Calculated properties

compound	space group	theory	In4PAs3–Al4PAs3 mixing energy (Amm2 endmembers as reference) [meV/atom]
ordered Al0.25In0.75P0.25As0.75	Amm2, #38	PW91	11.96
Al2In2PAs3	Amm2	PW91	14.98